{"formula": "Tl2HfS3", "sg": "C2/m", "xc": "r²SCAN", "density [g/cm³]": 7.12, "cohesive energy [eV/atom]": 4.40}
{"formula": "Ba₃HfO₆Pb", "sg": "R-3c, rhombohedral", "xc": "r²SCAN", "density [g/cm³]": 7.56, "cohesive energy [eV/atom]": 5.77}